Calculated properties

r²SCAN predicts that Sc replacing Hf (Sc_Hf) (10-fold site) in Hf3Te2 in I4/mmm (1 in 15) has a mean density of states in a window of roughly ±0.4 eV centred on EF of 0.548 states/eV per atom.
r²SCAN+SOC predicts that C replacing N (C_N) in Hf2ZrAgN in P2/m (1 in 6) has a mean density of states in a window of roughly ±0.4 eV centred on EF of 0.474 states/eV per atom.